Calculated properties

At the r2SCAN level, Cs2InAs (space group #38) shows an E_form of -0.47 eV atom⁻¹.

At the r2SCAN level, Ti2Sn (space group #65) shows a wavenumber of the lowest-lying optical phonon at the Brillouin zone centre (negative if imaginary) of 106.9 cm-1.

According to HSE06, A15 vanadium-gallium has a density of states N(E) averaged over approximately E_F ± 0.2 eV of 1.209 states/eV per atom.

At the r2SCAN+rVV10 level, ordered VS1.5Se0.5 (space group #6) shows an E_form of -1.06 eV atom⁻¹.